Calculated properties

monoclinic ordered AlSe0.25S0.75 [#8], lattice fixed to that of Ga4SeS3 / rVV10 (remark: without LO-TO splitting) / highest zone-center phonon: 465 cm⁻¹
tetragonal Zr2N2O [#139], biaxial ε∥ = +0.8%, (001) plane / SevenNet-l3i5 (machine-learned potential) / volume: 18 Å³ per atom
orthorhombic ordered Ta0.5Nb0.5Si0.5Ge0.5 [#25] / PBEsol / volume: 16 Å³ per atom
TiRh [Cmcm] / r2SCAN+SOC / density of states within about 0.4 eV of the Fermi level: 0.903 states/eV per atom
B20 cobalt monosilicide / RPA@PBEsol (remark: doubtful: it includes the strain energy of another functional's geometry) / formation energy: -0.5 eV per atom; vs experiment: formation enthalpy -24 kcal/mol (FeSi type)
orthorhombic W2IrPt [#65] / PET-OMAD-S (machine-learned potential) / bulk modulus: 332 GPa
tetragonal LaSc4 [#139] / r2SCAN / density of states within about 0.4 eV of the Fermi level: 1.741 states/eV per atom / shear modulus (Hill average): 14.54 GPa / Young's modulus (Hill average): 39.35 GPa / highest zone-centre vibration of the computed cell: 199.1 cm⁻¹ / Poisson's ratio (Hill average): 0.353 / longitudinal speed of sound in a polycrystal: 4.064 km/s
NbMoW [Imma] / r2SCAN / density: 11.95 g/cm³ / mean distance to the nearest neighbour: 2.777 Å / lattice constant a: 5.229 Å / lattice constant b: 5.311 Å / lattice constant c: 7.456 Å / mean distance from the Mo site to its 6 nearest neighbours: 2.629 Å
trigonal Pt4ZrS5Se5 [#156] / r2SCAN (remark: doubtful: it includes the strain energy of another functional's geometry) / formation energy: -0.7 eV per atom
orthorhombic ordered NaBeAs0.75P0.25 [#44] / r2SCAN / formation energy: -0.5 eV per atom
W4Mo2C3Si3 [P3m1] / TM / volume: 12 Å³ per atom
monoclinic Sr2As2O2Se3 [#12] / r2SCAN+D3(BJ) (remark: doubtful: it includes the strain energy of another functional's geometry) / formation energy: -1.6 eV per atom
cubic NiCuTe [#216], biaxial ε∥ = -2%, (001) plane / PET-OMat-S (machine-learned potential) / energy relative to the unstrained cell: 2.686 meV/atom / mean in-plane stress, positive in tension: -1.239 GPa
γ′-tetracobalt nitride, +2.4% (001) biaxial strain, out-of-plane dimension fixed / PBEsol / lowest optical phonon at the zone centre (negative if imaginary): 85.50 cm⁻¹
tetragonal TiRhAg2 [#139] / HSE06 / lowest optical phonon at the zone centre (negative if imaginary): -77.81 cm⁻¹
rhombohedral RaSrBiAsO6 [#146] / PBEsol / electron effective mass: 0.34 electron masses